Calculations on Tl(IO3)(SeO4) (P-1, No. 2) with r²SCAN+rVV10 yield a volume of 14.6 Å^3/atom. With DFT (r2SCAN), we obtain for thallium triborate (P212121, No. 19) a density of 4.75 g/cm3, an energy above the convex hull of competing phases of -6 meV atom⁻¹ and an atomization energy per atom of 6.21 eV/atom. With DFT (r2SCAN), we obtain for the (12-32) surface of In3P6N13 (R3m, No. 160) (remark: may be polar) a surface energy per unit area of 1.92 J m-2. With r²SCAN+U+rVV10, we obtain for Mn2GeSi4O12 (P-1, No. 2) a density of 3.54 g/cm3. With PBEsol, at the ground state's structure, we obtain for BaMgBeAl2N4 (I4/m, No. 87) an estimated depth of the Ce³⁺ 5d level below the conduction band edge of 0.53 eV. With DFT (r2SCAN), we obtain for Pd2Cu9Au2Zn3Sb2 (I4/mmm) a density of 10.39 g/cm3, an energy above the convex hull of competing phases of 54 meV atom⁻¹, an atomization energy per atom of 3.42 eV/atom and an electronic density of states at the Fermi level N(E_F) of 0.31 per eV per atom. With DFT (r2SCAN), we obtain for the (10-11) surface of Co4AlSi3 (R3, No. 146) (remark: on the CoAl side of (10−11), next to Al and Co) a r2SCAN energy of CH4 fragments coadsorbed on neighboring sites of -0.08 eV. Calculations on Hf2TaGe2 (P4/mbm, No. 127) with DFT (r2SCAN) yield a magnetic moment per atom of 0.00 μB/atom. Calculations on Pr7SBr12 (R-3, No. 148) with r²SCAN+rVV10 yield a rigidity modulus of 15 GPa and a Young's modulus of elasticity of 39 GPa. Calculations on LiLaPd6B (F-43m) with DFT (r2SCAN) yield a density of 9.34 g/cm3, an energy above the convex hull of competing phases of -34 meV atom⁻¹, an atomization energy per atom of 4.65 eV/atom and an electronic density of states at the Fermi level N(E_F) of 0.18 per eV per atom. Calculations on CsMgBi (P63/mmc, No. 194) with r²SCAN+rVV10 yield a theoretical energy band gap of 0.61 eV. With derived from HSE06, and from the study of self-trapping (r²SCAN+rVV10, with the carrier's self-interaction removed), with any spin-orbit correction, we obtain for Rb4NaVWO4F8 (Cm, No. 8) a theoretical band gap (including any spin-orbit correction) minus the self-trapped hole level depth of 2.15 eV. With hybrid DFT (HSE06), we obtain for Pb7TcS24 (Cm, No. 8) a theoretical energy band gap of 0.35 eV. With r²SCAN+rVV10, we obtain for the (010) surface of Na2SnGeP2 (Pm, No. 6) a VBM depth below vacuum of 3.92 eV. With r²SCAN+rVV10, we obtain for K3BiTe3 (P213, No. 198) a magnetic moment per atom of 0.00 μB/atom. Calculations on the (11-26) surface of La2BeGeO6 (R-3) with DFT (r2SCAN) yield a surface energy per unit area of 0.95 J m-2.